First-principles data

With optB88-vdW, we obtain for RbBaSrTlI<sub>6</sub> in R3 a mixing enthalpy with respect to R3 RbBa<sub>2</sub>TlI<sub>6</sub> and R3 RbSr<sub>2</sub>TlI<sub>6</sub> of 1.377 meV atom⁻¹.